Simulation summary

With MACE-MPA-0 (machine-learned potential), we obtain for A15 Mo3Sn in Pm-3n a volume of 16.6 Å³ per atom.